Simulation summary

| Compound | Space group | Case | Functional | Remark | Result |
|---|---|---|---|---|---|
| hexagonal titanium silicide Ti₅Si₃ | P6₃/mcm | Ti monovacancy complexed with an O interstitial defect, Ti vacancy, Wyckoff position 6g | RPBE + defect scattering theory | not checked against measurements; only the initial slope, as a whole at.% may add far less | residual resistivity in the dilute limit (averaged over directions) 77.4 μΩ cm per at.% |
| cubic cobalt silicide CoSi₂ | Fm3̄m | Pt on Co's site near Co on Si's site | PBEsol + defect scattering theory | not checked against measurements | residual resistivity in the dilute limit 25.7 μΩ cm per at.% |
| CaSi2 | R-3m | interstitial O next to a vacancy of Si, vacancy on the 6c Si site whose nearest neighbor is Si at 2.38 Å | LAK + defect scattering theory | not checked against measurements | residual resistivity in the dilute limit (averaged over directions) 123 μΩ cm per at.% |
| orthorhombic palladium silicide PdSi | Pnma | rearranged defect that replaces one Si with N | r2SCAN + defect scattering theory | not checked against measurements; less reliable, as a host atom has left its site; may depend on the cell's size | residual resistivity in the dilute limit (averaged over directions) 46.2 μΩ cm per at.%; residual resistivity in the dilute limit (along a) 33.3 μΩ cm per at.%; residual resistivity in the dilute limit (along b) 50.8 μΩ cm per at.%; residual resistivity in the dilute limit (along c) 54.7 μΩ cm per at.% |
| Al3Nb | I4/mmm | interstitial O next to a vacancy of Al, vacancy on the 2b Al site, D022 structure | RPBE + defect scattering theory | not checked against measurements; only the initial slope, as a whole at.% may add far less | residual resistivity in the dilute limit (averaged over directions) 478 μΩ cm per at.% |
| hexagonal Al₅W intermetallic | P6₃22 | Al monovacancy complexed with a C interstitial defect, V_Al at Wyckoff 2d | r2SCAN + defect scattering theory | not checked against measurements; only the initial slope, as a whole at.% may add far less | residual resistivity in the dilute limit (averaged over directions) 50.7 μΩ cm per at.%; residual resistivity in the dilute limit (along a) 45.6 μΩ cm per at.%; residual resistivity in the dilute limit (along c) 60.9 μΩ cm per at.% |
| monoclinic AuAl intermetallic | P2₁/m | C at a vacancy of Au near Au on Al's site, replacing one 2e Al atom whose nearest neighbor is Au at 2.61 Å, cell with β = 92° | LAK + defect scattering theory | not checked against measurements; may depend on the cell's size | residual resistivity in the dilute limit (averaged over directions) 35.5 μΩ cm per at.% |
| cubic LiAl intermetallic | Fd3̄m | rearranged defect that started as O on the Al site | PBEsol + defect scattering theory | not checked against measurements; may not be converged with the cell's size; a host atom left its site as it relaxed; probably only metastable against splitting into two defects | residual resistivity in the dilute limit 96.9 μΩ cm per at.% |
| ZrAl | Cmcm | interstitial N next to a vacancy of Al, in a hole beside the vacant site | PBEsol + defect scattering theory | not checked against measurements | residual resistivity in the dilute limit (averaged over directions) 33.9 μΩ cm per at.% |
| tetragonal Al₃V intermetallic | I4/mmm | Al monovacancy complexed with an O interstitial defect, Al vacancy at Wyckoff 2b, D0_22 structure | PBEsol + defect scattering theory | not checked against measurements; only the initial slope, as a whole at.% may add far less; it's magnetic in only some functionals | residual resistivity in the dilute limit (averaged over directions) 362 μΩ cm per at.% |
| cubic nickel silicide Ni₃Si | Pm3̄m | Ni monovacancy complexed with a N interstitial defect | PBEsol + defect scattering theory | not checked against measurements; may not be converged with the cell's size | residual resistivity in the dilute limit 71.3 μΩ cm per at.% |
| TiSi2 | Cmcm | rearranged defect that replaces one Ti with B | r2SCAN + defect scattering theory | not checked against measurements; less reliable, as a host atom has left its site | residual resistivity in the dilute limit (averaged over directions) 73.4 μΩ cm per at.%; residual resistivity in the dilute limit (along a) 54.1 μΩ cm per at.%; residual resistivity in the dilute limit (along b) 121 μΩ cm per at.%; residual resistivity in the dilute limit (along c) 45.0 μΩ cm per at.% |
| orthorhombic rhodium silicide RhSi | Pnma | rearranged defect that started as C on the Rh site | PBEsol + defect scattering theory | not checked against measurements; only the initial slope, as a whole at.% may add far less; a host atom left its site as it relaxed | residual resistivity in the dilute limit (averaged over directions) 275 μΩ cm per at.% |
| orthorhombic scandium silicide ScSi | Cmcm | Sc monovacancy complexed with a C interstitial defect | PBEsol + defect scattering theory | not checked against measurements; only metastable, as the same atoms are lower as a pair; another form has nearly the same energy | residual resistivity in the dilute limit (averaged over directions) 70.4 μΩ cm per at.% |
| PdAl | P213 | O at a vacancy of Pd near Pd on Al's site | r2SCAN + defect scattering theory | not checked against measurements; another form has nearly the same energy | residual resistivity in the dilute limit 69.7 μΩ cm per at.% |
| orthorhombic hafnium silicide HfSi | Pnma | Hf monovacancy complexed with a C interstitial defect | r2SCAN + defect scattering theory | not checked against measurements; only the initial slope, as a whole at.% may add far less; spin-orbit coupling would change it; another form may be the real one | residual resistivity in the dilute limit (averaged over directions) 136 μΩ cm per at.%; residual resistivity in the dilute limit (along a) 139 μΩ cm per at.%; residual resistivity in the dilute limit (along b) 123 μΩ cm per at.%; residual resistivity in the dilute limit (along c) 148 μΩ cm per at.% |
| cubic Au | Fm3̄m | lattice vacancy complexed with a H interstitial defect | r2SCAN + defect scattering theory | - | residual resistivity in the dilute limit 3.43 μΩ cm per at.% |
| cubic Nb₃Al intermetallic | Pm3̄n | rearranged defect that started as N on the Nb site | PBEsol + defect scattering theory | not checked against measurements; the lattice has imaginary phonons in one or more functionals; may not be converged with the cell's size; a host atom left its site as it relaxed; may depend on the cell's size | residual resistivity in the dilute limit 63.1 μΩ cm per at.% |